Calculated properties

Crystal; Symmetry; Case; Method; Remark; Result
β-Ga2O3; C2/m; Ti on Ga's site next to interstitial H, charge +1, spin 1/2, on the Ga site with 6 O at a mean 2.00 Å, about C1 symmetry, nucleus: Ga with 4 O at 1.83 to 1.86 Å, 3.33 Å from the atom with the most spin; HSE06; -; "N↑ − N↓ in the atom's Voronoi cell 0.003 electrons; net s-electron spin within the atom's projector augmented-wave sphere 0.002 electrons; atomic p spin population ρ_p (PAW sphere) 0.002 electrons"
ordered Hf0.5Zr0.5O2; Pc, No. 7; Y_Zr-Al_Zr, polar orthorhombic phase, Hf and Zr in alternate (001) planes, charge -1, spin 1/2, about C1 symmetry, nucleus: Hf with 7 O at 2.03 to 2.30 Å, 2.3 Å from the atom with the most spin; PBEsol on HSE06 geometries; this charge is never the stable one; N↑ − N↓ in the atom's Voronoi cell -0.006 electrons